DFT results

ordered Sr0.5Ca0.5 in Pmma / GGA-PBE (remark: doubtful: it includes the strain energy of another functional's geometry) / ΔHf: 0.02 eV/atom
Sn3SSe5, freestanding sheet, +1% biaxial strain in its plane / r²SCAN / computed bandgap: 1.18 eV
copper indium diselenide (CuInSe2) in P3m1, -1% biaxial strain in the (0001) plane / GGA-PBEsol / energy relative to the unstrained structure: 1.878 meV atom⁻¹ / mean in-plane stress (negative in compression): -1.205 GPa
Cu2Fe2AsSb in P4mm / PET-OMat-S (machine-learned potential) / elastic stiffness c44: 36.12 GPa
Ir2TlPb2 in P-3m1, +2.4% uniaxial strain along [0001], other dimensions held / GGA-PBEsol / ⟨dNN⟩: 2.858 angstrom / shortest Pb–neighbor distance in the first coordination shell: 2.857 angstrom / largest Pb–ligand distance in the first coordination shell: 3.342 angstrom
ZrNbSi2 in Pmmm, at 5 GPa / PET-OMAD-S (machine-learned potential) (remark: without LO-TO splitting) / highest optical phonon frequency at Γ: 413 cm-1
ordered Zr0.5Ti0.5O2 in P-3m1 / DFT-LDA / ΔHf: -3.34 eV/atom [lab value: ZrTiO4 (Pbcn): formation enthalpy -2024.1 kJ/mol (298 K)]
sodium nitride (Na3N) in P6/mmm / r²SCAN (remark: doubtful) / electronic DOS in a window of about ±0.2 eV centered on the Fermi energy: 0.071 states/eV per atom
intermetallic NbMoCo4 in F-43m / GGA-PBE / electronic DOS in a window of about ±0.2 eV centered on the Fermi energy: 1.796 states/eV per atom
CrCl2 in Pnn2, -1.6% biaxial strain in the (001) plane / GGA-PBEsol / magnetization M: 0.00 μ_B/atom
Ta2Nb3VN6 in P3m1, P3m1 order with 0% unlike pairs / PW91 (remark: doubtful: it includes the strain energy of another functional's geometry) / relative energy vs. the P3m1 ordering with 10% heteroatomic pairs: 1.488 meV atom⁻¹
ordered AlSe0.5S0.5 in R3m, on the lattice of Ga2SeS / GW (G0W0 from PBE) / computed bandgap: 2.00 eV
Hf3S2Se3Te in P3m1, +2.4% biaxial strain in the (0001) plane, other dimensions held / r²SCAN+D3(BJ) / energy relative to the unstrained structure: 12.34 meV atom⁻¹ / mean in-plane stress (negative in compression): 3.220 GPa
Li3Co3OF7 in Cm / PBE+U / max. atomic spin moment ms: 2.760 Bohr magnetons
ordered Hf0.75Zr0.25 in Pmm2, -1.2% biaxial strain in the (010) plane / PET-OMat-S (machine-learned potential) / mean atomic volume: 22.3 Å3/atom
InGa2AlP4 in P-4m2, +1.5% uniaxial strain along [001] / GGA-PBEsol / mean atomic volume: 21.5 Å3/atom